Simulation summary

| compound | space group | functional | remark | K/G | v_l [km/s] | transverse acoustic velocity [km/s] | mean acoustic wave velocity [km/s] | Debye temperature [K] | minimum lattice thermal conductivity κ_min [W/mK] |
|---|---|---|---|---|---|---|---|---|---|
| Ni2GeF8 | C2/m | r2SCAN+U | - | 2.35 | 5.47 | 2.85 | 3.19 | 425 | 1.2 |
| Ba3Cd2Sb4 | C2/m | r2SCAN+rVV10 | metallic, and in good metals electrons carry most of the heat | 1.71 | 3.32 | 1.90 | 2.11 | 193 | 0.37 |
| Sc4CS | Imma | DFT-r2SCAN | metallic, and in good metals electrons carry most of the heat | 1.69 | 6.48 | 3.73 | 4.14 | 459 | 1.1 |
| HfVGa | P4/nmm | DFT-r2SCAN | metallic, and in good metals electrons carry most of the heat | 2.32 | 4.59 | 2.40 | 2.69 | 312 | 0.80 |
| tetragonal calcium yttrium platinum silicide (CaYPt₄Si₄) | P4mm, #99 | DFT-r2SCAN | metallic, and in good metals electrons carry most of the heat | 4.31 | 4.50 | 1.89 | 2.14 | 246 | 0.69 |
| monoclinic Sn₈O₅(PO₄)₂ | C2/m, #12 | DFT-r2SCAN | - | 1.24 | 3.34 | 2.08 | 2.29 | 269 | 0.65 |
| rhombohedral Nb₂CSe₂ | R3̄m, #166 | r2SCAN+rVV10 | metallic, and in good metals electrons carry most of the heat | 1.69 | 4.23 | 2.43 | 2.70 | 310 | 0.75 |
| monoclinic copper indium sulfide (CuIn₅S₈) | C2, #5 | DFT-r2SCAN | - | 1.95 | 3.74 | 2.06 | 2.30 | 234 | 0.51 |
| monoclinic strontium bismuth phosphide (Sr₆Bi₃P) | P2₁/c, #14 | r2SCAN+rVV10 | - | 2.19 | 3.12 | 1.66 | 1.86 | 162 | 0.31 |
| C12H14Cl2 | P21/c | r2SCAN+rVV10 | - | 1.76 | 3.88 | 2.21 | 2.45 | 349 | 1.1 |
| triclinic Pr₄V₅Si₄O₂₂ | P1̄, #2 | r2SCAN+U | - | 2.05 | 7.28 | 3.96 | 4.42 | 578 | 1.6 |
| rhombohedral Sb₈S₉ | R3̄m, #166 | r2SCAN+rVV10 | metallic, and in good metals electrons carry most of the heat | 1.68 | 3.51 | 2.02 | 2.24 | 227 | 0.49 |
| monoclinic zirconium cobalt germanide (Zr₃Co₂Ge₄) | C2/m, #12 | DFT-r2SCAN | metallic, and in good metals electrons carry most of the heat | 1.86 | 5.68 | 3.18 | 3.54 | 415 | 1.0 |
| α-cobaltous sulfate | - | r2SCAN+U | - | 1.89 | 6.05 | 3.37 | 3.75 | 500 | 1.4 |
| tetragonal CH₃EuO₇S | P4₁, #76 | r2SCAN+rVV10 | - | 2.04 | 5.21 | 2.84 | 3.16 | 430 | 1.3 |
| tetragonal strontium copper osmium oxide (Sr₂CuOsO₆) | I4/m, #87 | DFT-r2SCAN | - | 2.66 | 5.40 | 2.70 | 3.03 | 391 | 1.1 |